Q: What does r²SCAN give for GeSi2O6 (C222) (+3.6% biaxial strain in the (100) plane, other dimensions held) (remark: doubtful)?
A: The hole mass (harmonic mean over directions) is 2.805 m_e.

Q: What does GGA-PBE give for Al3GaSb2As2 (Fmm2)?
A: The hole mass (harmonic mean over directions) is 0.129 m_e.

Task: estimate the DFT-LDA result for berlinite (aluminium phosphate) (P3_121, no. 152) (+1.5% [11-20] uniaxial strain) (remark: doubtful).
Answer: hole mass (harmonic mean over directions) 4.194 m_e

Q: What does LAK give for CaH12O6Br2 (P321) (-1% uniaxial strain along [0001]) (remark: doubtful)?
A: The hole mass (harmonic mean over directions) is 1.288 m_e.

Task: estimate the LAK result for monoclinic ZnMg3S4 (C2/m, no. 12) (-1.2% (010) biaxial strain) (remark: doubtful).
Answer: hole mass (harmonic mean over directions) 0.738 m_e

Q: What does DFT-LDA give for LiAsO2 (P3m1)?
A: The hole mass (harmonic mean over directions) is 0.399 m_e.

Task: estimate the DFT-LDA result for tetragonal Al2PAs (P-4m2, no. 115).
Answer: hole mass (harmonic mean over directions) 0.284 m_e

Task: estimate the LAK result for tetragonal GeAl2HfO6 (P4/mmm, no. 123).
Answer: hole mass (harmonic mean over directions) 2.157 m_e

Q: What does GGA-PBEsol give for cesium silver antimony chloride double perovskite (Fm-3m, no. 225)?
A: The hole mass (harmonic mean over directions) is 0.366 m_e.

Task: estimate the r2SCAN+SOC result for rhombohedral Ti2BiLiO6 (R3, no. 146) (+2% (0001) biaxial strain) (remark: doubtful).
Answer: hole mass (harmonic mean over directions) 2.700 m_e

Q: What does GLLB-SC give for beta-cristobalite silicon dioxide (Fd-3m, no. 227) (pressurized to 1.5 GPa) (remark: doubtful)?
A: The hole mass (harmonic mean over directions) is 1.705 m_e.

Q: What does GLLB-SC give for a nanosheet of cadmium(II) iodide (+1% in-plane biaxial strain)?
A: The hole mass (harmonic mean over directions) is 0.675 m_e.

Task: estimate the WC result for cubic SZO (Pm-3m, no. 221) (pressurized to 7.5 GPa) (remark: doubtful).
Answer: hole mass (harmonic mean over directions) 1.230 m_e

Q: What does PBEsol+SOC give for tetragonal potassium aluminum tetrafluoride (I-4m2, no. 119)?
A: The hole mass (harmonic mean over directions) is 4.010 m_e.

Q: What does GLLB-SC give for trigonal AlSc2N3 (P-3m1, no. 164)?
A: The hole mass (harmonic mean over directions) is 0.526 m_e.

Q: What does GGA-PBE give for tetragonal ZnCdMg2O4 (P4mm, no. 99)?
A: The hole mass (harmonic mean over directions) is 0.745 m_e.

Q: What does GGA-PBE give for cubic SnMg4SiO8 (F-43m, no. 216) (+3% (001) biaxial strain) (remark: doubtful)?
A: The hole mass (harmonic mean over directions) is 3.213 m_e.

Q: What does r²SCAN give for tetragonal Ti2ZrSr3O9 (P4/mmm, no. 123) (-1% (110) biaxial strain) (remark: doubtful)?
A: The hole mass (harmonic mean over directions) is 1.261 m_e.

Q: What does GGA-PBEsol give for W2Mo2SSe7 (Cm)?
A: The hole mass (harmonic mean over directions) is 0.854 m_e.

Q: What does WC give for niningerite (magnesium sulphide) (-2% (001) biaxial strain)?
A: The hole mass (harmonic mean over directions) is 0.478 m_e.

Q: What does GGA-PBE give for cubic In4ZnMgO8 (F-43m, no. 216) (-3% biaxial strain in (001), no Poisson relaxation) (remark: doubtful)?
A: The hole mass (harmonic mean over directions) is 2.566 m_e.

Task: estimate the rev-vdW-DF2 result for cubic indium germanate (Fd-3m, no. 227).
Answer: hole mass (harmonic mean over directions) 1.755 m_e

Q: What does DFT-LDA give for orthorhombic Al3P2As (Pmm2, no. 25)?
A: The hole mass (harmonic mean over directions) is 0.410 m_e.

Task: estimate the AM05 result for hexagonal AlScIn2O6 (P-6m2, no. 187) (remark: doubtful).
Answer: hole mass (harmonic mean over directions) 1.957 m_e

Q: What does LAK give for a nanosheet of B2PN?
A: The hole mass (harmonic mean over directions) is 0.298 m_e.

Q: What does DFT-LDA give for monoclinic ZnMg5S5Se (P2, no. 3)?
A: The hole mass (harmonic mean over directions) is 0.524 m_e.

Task: estimate the GGA-PBE result for GeSi5N8 (R-3m) (remark: doubtful).
Answer: hole mass (harmonic mean over directions) 0.986 m_e

Task: estimate the r²SCAN result for AgCuBr2 (P3m1).
Answer: hole mass (harmonic mean over directions) 0.764 m_e

Task: estimate the GFN1-xTB (tight binding) result for CSi2N4 (P21/m).
Answer: hole mass (harmonic mean over directions) 1.983 m_e, shear modulus (Hill average) 109.7 GPa, Young's modulus (Hill average) 286.9 GPa, Poisson's ratio (Hill average) 0.308 and Vickers hardness (empirical estimate) 16.56 GPa

Task: estimate the GGA-PBE result for tetragonal Ge2ZrTiO6 (I4mm, no. 107).
Answer: hole mass (harmonic mean over directions) 0.653 m_e

Task: estimate the GGA-PBEsol result for Cd3S2Se (Cm).
Answer: hole mass (harmonic mean over directions) 0.273 m_e

Task: estimate the PW91 result for cubic Ca2KRbF6 (Fm-3m, no. 225) (remark: doubtful).
Answer: hole mass (harmonic mean over directions) 3.697 m_e